First-principles data

CsRb2InI6 [R3] / evGW@r²SCAN / theoretical Eg 4.64 eV
Mn4Pd3Fe [P4/mmm] / PET-OMat-S (machine-learned potential) / GH 45.68 GPa / Young's modulus (Voigt–Reuss–Hill average) 120.8 GPa / elastic stiffness constant C11 154.5 GPa / elastic stiffness constant C12 81.57 GPa / elastic stiffness constant C13 103.6 GPa / elastic stiffness constant C33 134.5 GPa
Mg2Pb2SnS5 [R3m], at 4 gigapascals / DFT-PBEsol / lowest optical-branch frequency at the BZ center (negative for an imaginary mode) 42.60 cm-1
In3GaAs4 [Pmm2] / DFT-PBEsol / atomic volume 26.7 Å³ per atom